First-principles data

Task: estimate the PET-MAD-S 1.6 (machine-learned potential) result for LiCu$_{4}$PBi$_{2}$ (space group P4/mmm).
Answer: lowest optical phonon at the zone centre (negative if imaginary) -129.8 cm⁻¹

Task: estimate the PBE+D3(BJ) result for Zn2PBr (space group R3m) (+2% biaxial strain in the (0001) plane).
Answer: lowest optical phonon at the zone centre (negative if imaginary) 48.39 cm⁻¹

Q: What does SevenNet-l3i5 (machine-learned potential) give for Li$_{2}$Zn$_{2}$GaSb (space group Pm)?
A: The lowest optical phonon at the zone centre (negative if imaginary) is 23.46 cm⁻¹.

Task: estimate the PET-MAD-S 1.6 (machine-learned potential) result for hexagonal WSi2 (space group P6222) (-2% biaxial strain in the (11-20) plane).
Answer: lowest optical phonon at the zone centre (negative if imaginary) 156.1 cm⁻¹

Task: estimate the SevenNet-l3i5 (machine-learned potential) result for YNbO$_{4}$ (space group P2/c).
Answer: lowest optical phonon at the zone centre (negative if imaginary) 123.0 cm⁻¹

Task: estimate the SevenNet-0 (machine-learned potential) result for ordered Hf$_{0.5}$Zr$_{0.5}$N (space group C2).
Answer: lowest optical phonon at the zone centre (negative if imaginary) 58.19 cm⁻¹

Task: estimate the PET-MAD-S 1.6 (machine-learned potential) result for YScIn$_{2}$N$_{4}$ (space group Pmmm) (+3% strain along the [001] axis, no transverse cell relaxation).
Answer: lowest optical phonon at the zone centre (negative if imaginary) 101.9 cm⁻¹

Task: estimate the SevenNet-0 (machine-learned potential) result for CaTiO$_{2}$Te (space group P3m1) (+4.5% shear deformation between [0001] and [1$\bar{1}$00]).
Answer: lowest optical phonon at the zone centre (negative if imaginary) 21.77 cm⁻¹

Task: estimate the PET-OMat-S (machine-learned potential) result for hexagonal perovskite RbNiCl$_{3}$ ((0001) plane strained biaxially by -2%).
Answer: lowest optical phonon at the zone centre (negative if imaginary) 30.64 cm⁻¹

Q: What does GFN1-xTB (tight binding) give for In$_{6}$AlP$_{7}$ (space group I$\bar{4}$m2)?
A: The lowest optical phonon at the zone centre (negative if imaginary) is 38.84 cm⁻¹.

Task: estimate the PET-OMAD-S (machine-learned potential) result for Sn3S2Se (space group P-3m1).
Answer: lowest optical phonon at the zone centre (negative if imaginary) 35.19 cm⁻¹

Task: estimate the r2SCAN result for Al2Cu (space group P-3m1).
Answer: lowest optical phonon at the zone centre (negative if imaginary) 163.8 cm⁻¹